HSE06 gives a Hg atom occupying a Hf lattice site in monoclinic HfO$_{2}$ (net spin moment: 0 μB for charge +2, 1 μB for charge +1) an E(+2/+1) - E$_{VBM}$ of 0.91 eV and an E$_{CBM}$ - E(+2/+1) of 4.81 eV.
HSEsol predicts that a La vacancy in rhombohedral perovskite AlLaO$_{3}$ (lowest-energy structure taken separately for each charge) (remark: not checked against measurements) has an E(-2/-3) - E$_{VBM}$ of 0.72 eV.
HSE06 predicts that an As interstitial defect in YAG (Al$_{5}$Y$_{3}$O$_{12}$) (Ia$\bar{3}$d, cubic) (remark: a lower state may be missing; an unsure finite-size correction; the host's gap may be too narrow; this method missed its lab check) has an E(+5/+3) - E$_{VBM}$ of 1.54 eV and an E$_{CBM}$ - E(+5/+3) of 4.75 eV.
HSE06 + a hydrogenic model with r2SCAN's band mass gives a Na interstitial defect in Si (remark: a lower state may be missing; this method missed its lab check) an E(+1/0) - E$_{VBM}$ of 1.11 eV and an E$_{CBM}$ - E(+1/0) of 0.03 eV. In the lab, Si (Fd-3m) shows a defect level below the conduction band of 0.032 eV (for Na, donor, interstitial, implanted, annealed 670 C) and a defect level below the conduction band of 0.032 eV (for Na, donor, interstitial, implanted, annealed 720 C).
HSE06 predicts that a Re atom occupying a Zr lattice site in baddeleyite (ZrO$_{2}$) (net spin moment: 0 μB for charge +3, 1 μB for charge +2) has an E(+3/+2) - E$_{VBM}$ of 1.45 eV and an E$_{CBM}$ - E(+3/+2) of 3.84 eV.
DD-r2SCAN gives a vacancy–Sc defect pair (V$_{\mathrm{N}}$–Sc$_{\mathrm{Ga}}$) in GaN (M$_{tot}$ = 0 μ_B at q = +3, M$_{tot}$ = 1 μ_B at q = +2, metastable state at q = +2) (remark: the pair isn't bound at some charges) an E(+3/+2) - E$_{VBM}$ of 0.64 eV and an E$_{CBM}$ - E(+3/+2) of 3.05 eV.
HSE06 gives a vacancy of O next to a vacancy of O in β-Ga2O3 (C2/m) (on the O site with 3 Ga neighbours at a mean 1.91 Å and the O site with 3 Ga neighbours at a mean 1.87 Å, net spin 1 μB at charge +3 and 0 μB at charge +2, in a metastable form at charge +3) (remark: one charge is never the lowest (negative U); the pair isn't bound at some charges) an E(+3/+2) - E$_{VBM}$ of 0.81 eV and an E$_{CBM}$ - E(+3/+2) of 3.40 eV.
HSE06 predicts that a Mg–B defect pair (Mg$_{\mathrm{Al}}$–B$_{\mathrm{Al}}$) in AlN (lowest-energy structure taken separately for each charge) (remark: not checked against measurements) has an E(+1/0) - E$_{VBM}$ of 0.23 eV, a pressure coefficient of the energy separation from the VBM up to the (+1/0) level of -6 meV/GPa and a d(E$_{C}$ − E$_{T}$)/dp, +1/0 level of 50 meV/GPa.
DD-r2SCAN predicts that an As atom occupying a N lattice site in beta-Si$_{3}$N$_{4}$ (N site, CN = 3 (Si), d$_{avg}$ = 1.73 Å, M = 0 μB (q = +2), 1 μB (q = +1)) (remark: one charge is never the lowest (negative U)) has an E(+2/+1) - E$_{VBM}$ of 2.10 eV and an E$_{CBM}$ - E(+2/+1) of 4.85 eV.
r2SCAN+rVV10 gives a vacancy of Ge in free-standing monolayer GeSe (puckered) (remark: one charge is never the lowest in HSE06 (negative U); an unsure charge correction; such values missed their lab check) an E(-1/-2) - E$_{VBM}$ of 1.13 eV, an E$_{CBM}$ - E(-1/-2) of 0.47 eV and a (-1/-2) transition level referenced to vacuum of -3.85 eV.
HSE06 gives a S atom occupying an O lattice site in ordered Hf$_{0.5}$Zr$_{0.5}$O$_{2}$ (Cmmm, orthorhombic) (Wyckoff 4j, CN = 2 (Hf) + 1 (Zr), ⟨d⟩ = 2.10 Å) (remark: the host's gap may be too narrow) an E(+4/0) - E$_{VBM}$ of 2.01 eV and an E$_{CBM}$ - E(+4/0) of 3.31 eV.
DD-RSH-CAM gives Pt on a lattice site in diamond (C) (remark: not converged with the cell's size; spin-orbit coupling matters here, and is left out; less sure for a partly filled d or f shell; a charge may not be stable) an E(-1/-2) - E$_{VBM}$ of 5.46 eV and an E$_{CBM}$ - E(-1/-2) of 0.10 eV.
DD-r2SCAN predicts that an Os atom occupying a Si lattice site in 4H-SiC (lowest-energy structure taken separately for each charge) (remark: not checked against measurements) has an E(0/-1) - E$_{VBM}$ of 2.94 eV, a pressure coefficient of the energy separation from the VBM up to the (0/-1) level of 5 meV/GPa and a d(E$_{C}$ − E$_{T}$)/dp, 0/-1 level of -2 meV/GPa.
HSEsol gives a La atom occupying a Zr lattice site in zircon-type ZrSiO$_{4}$ (lowest-energy structure taken separately for each charge) (remark: not checked against measurements) an E(0/-1) - E$_{VBM}$ of 0.43 eV, a pressure coefficient of the energy separation from the VBM up to the (0/-1) level of -3 meV/GPa and a d(E$_{C}$ − E$_{T}$)/dp, 0/-1 level of 28 meV/GPa.
HSE06 predicts that a Gd atom occupying a Si lattice site in ordered Ge$_{0.25}$Si$_{0.75}$ (P$\bar{4}$m2, tetragonal) (ordered alloy, 2g site coordinated by 2 Si and 2 Ge, mean distance 2.38 Å) (remark: a charge may not be stable; this method missed its lab check; 4f levels left out) has an E(+1/0) - E$_{VBM}$ of 0.21 eV, an E$_{CBM}$ - E(+1/0) of 0.71 eV, an E(0/-1) - E$_{VBM}$ of 0.44 eV and an E$_{CBM}$ - E(0/-1) of 0.48 eV.
r2SCAN with HSE06 band edges predicts that Sb on Sc's site in ScAl7N8 (Cm) (an ordered alloy) (remark: a charge may not be stable; the host's gap may be too narrow) has an E(+2/+1) - E$_{VBM}$ of 3.42 eV, an E$_{CBM}$ - E(+2/+1) of 1.92 eV, an E(+1/0) - E$_{VBM}$ of 3.56 eV, an E$_{CBM}$ - E(+1/0) of 1.78 eV, an E(-1/-2) - E$_{VBM}$ of 5.16 eV and an E$_{CBM}$ - E(-1/-2) of 0.18 eV.
dielectric-dependent range-separated hybrid r2SCAN predicts that Zr substituting for Cl in an isolated β-ZrNCl monolayer (remark: a shallow level, mostly set by the cell's size; depends on the cell's size; such values missed their lab check) has an E(+1/0) - E$_{VBM}$ of 3.07 eV, an E$_{CBM}$ - E(+1/0) of 0.81 eV and a (+1/0) transition level referenced to vacuum of -4.90 eV.
r2SCAN with HSE06 band edges + a polaron self-interaction correction gives a Na atom occupying an In lattice site in bixbyite In$_{2}$O$_{3}$ (Ia$\bar{3}$, cubic) (Wyckoff 24d, CN = 6 (O), d$_{avg}$ = 2.19 Å) (remark: a charge may not be stable; the host's gap may be too narrow; the carriers probably lie mostly on the host's atoms) an E(0/-1) - E$_{VBM}$ of 1.51 eV, an E$_{CBM}$ - E(0/-1) of 1.09 eV, an E(-1/-2) - E$_{VBM}$ of 1.52 eV and an E$_{CBM}$ - E(-1/-2) of 1.08 eV.
DD-RSH-CAM gives a Ba atom occupying a B lattice site in h-BN (P6$_{3}$/mmc, hexagonal) (remark: this method missed its lab check) an E(0/-1) - E$_{VBM}$ of 2.76 eV and an E$_{CBM}$ - E(0/-1) of 3.97 eV.
dielectric-dependent range-separated hybrid r2SCAN gives an adatom of O on free-standing monolayer 1T-HfS2 (remark: the same atoms are lower as another defect; such values missed their lab check) an E(+2/0) - E$_{VBM}$ of 0.51 eV, an E$_{CBM}$ - E(+2/0) of 2.54 eV and a (+2/0) transition level referenced to vacuum of -6.98 eV.
DD-RSH-CAM gives Mg on Sn's site in rutile SnO2 (P42/mnm) (remark: the host's gap may be too wide) an E(-1/-2) - E$_{VBM}$ of 2.54 eV and an E$_{CBM}$ - E(-1/-2) of 1.60 eV.
r2SCAN+rVV10 + spin-orbit coupling predicts that a vacancy of Zr in free-standing monolayer 1T-ZrS2 (remark: such values missed their lab check) has an E(+2/0) - E$_{VBM}$ of 0.07 eV, an E$_{CBM}$ - E(+2/0) of 1.43 eV, a (+2/0) transition level referenced to vacuum of -6.69 eV, an E(0/-2) - E$_{VBM}$ of 1.21 eV, an E$_{CBM}$ - E(0/-2) of 0.29 eV and a (0/-2) transition level referenced to vacuum of -5.55 eV.
r2SCAN with HSE06 band edges predicts that a Co interstitial defect in ZnO (remark: a lower state may be missing; less sure for a partly filled d or f shell; the host's gap may be too narrow) has an E(+2/+1) - E$_{VBM}$ of 2.02 eV and an E$_{CBM}$ - E(+2/+1) of 0.52 eV.
r2SCAN predicts that amorphous indium gallium zinc oxide (In:Ga:Zn = 2:3:1 in atomic ratio) with interstitial oxygen (site average) (remark: a learned potential made the glass; not checked against measurements, and a related check on crystals missed) has an E(0/-2) - E$_{VBM}$ of 0.61 eV.
rev-vdW-DF2 gives substitutional P at one S site next to a vacant S site in the same S plane of freestanding single-layer 2H-MoS$_{2}$ (remark: such values missed their lab check) an E(+1/0) - E$_{VBM}$ of -0.26 eV, an E$_{CBM}$ - E(+1/0) of 1.98 eV, a (+1/0) transition level referenced to vacuum of -6.42 eV, an E(0/-1) - E$_{VBM}$ of 0.61 eV, an E$_{CBM}$ - E(0/-1) of 1.12 eV and a (0/-1) transition level referenced to vacuum of -5.55 eV.
r2SCAN with HSE06 band edges predicts that interstitial Cr in cubic SrTiO3 (Pm-3m) (remark: a lower state may be missing; less sure for a partly filled d or f shell; a charge may not be stable; the host's gap is unsure) has an E(+4/+3) - E$_{VBM}$ of 1.74 eV, an E$_{CBM}$ - E(+4/+3) of 1.59 eV, an E(+3/+2) - E$_{VBM}$ of 1.75 eV and an E$_{CBM}$ - E(+3/+2) of 1.58 eV.
HSE06 predicts that selenium interstitial embedded in the layer of an unsupported 2H-MoSe$_{2}$ monolayer (remark: the same atoms are lower as another defect; such values missed their lab check) has an E(+2/+1) - E$_{VBM}$ of -0.09 eV, an E$_{CBM}$ - E(+2/+1) of 2.06 eV, a (+2/+1) transition level referenced to vacuum of -5.81 eV, an E(+1/0) - E$_{VBM}$ of 0.62 eV, an E$_{CBM}$ - E(+1/0) of 1.35 eV and a (+1/0) transition level referenced to vacuum of -5.10 eV.
dielectric-dependent range-separated hybrid r2SCAN gives Pd adatom defect on a suspended 1T-PtSe$_{2}$ monolayer (remark: such values missed their lab check) an E(+1/0) - E$_{VBM}$ of 0.50 eV, an E$_{CBM}$ - E(+1/0) of 1.98 eV, a (+1/0) transition level referenced to vacuum of -5.94 eV, an E(0/-1) - E$_{VBM}$ of 2.23 eV, an E$_{CBM}$ - E(0/-1) of 0.24 eV and a (0/-1) transition level referenced to vacuum of -4.21 eV.
HISS gives interstitial O in α-Al2O3 (R-3c) (net spin 1 μB at charge +1 and 0 μB at charge 0) (remark: this method missed its lab check) an E(+1/0) - E$_{VBM}$ of 1.71 eV and an E$_{CBM}$ - E(+1/0) of 7.73 eV.
DD-r2SCAN gives Si on Ga's site next to interstitial O in InGaZnO4 (P2/m) (with its cations ordered, in its lowest form at each charge) (remark: the pair may not be bound; not checked against measurements) an E(+2/+1) - E$_{VBM}$ of 0.82 eV, a pressure coefficient of the energy separation from the VBM up to the (+2/+1) level of -31 meV/GPa and a d(E$_{C}$ − E$_{T}$)/dp, +2/+1 level of 54 meV/GPa.
DD-r2SCAN gives a S atom occupying a Si lattice site in zinc-blende Si$_{0.5}$Ge$_{0.5}$ (F$\bar{4}$3m, cubic) (ordered alloy, ground-state structure in each charge state) (remark: not checked against measurements) an E(+1/0) - E$_{VBM}$ of 0.68 eV, a pressure coefficient of the energy separation from the VBM up to the (+1/0) level of 0 meV/GPa and a d(E$_{C}$ − E$_{T}$)/dp, +1/0 level of -16 meV/GPa.
DD-r2SCAN predicts that F on O's site next to F on O's site in MgO (Fm-3m) (in its lowest form at each charge) (remark: the pair may not be bound; not checked against measurements) has an E(+2/0) - E$_{VBM}$ of 7.45 eV, a pressure coefficient of the energy separation from the VBM up to the (+2/0) level of 32 meV/GPa and a d(E$_{C}$ − E$_{T}$)/dp, +2/0 level of 33 meV/GPa.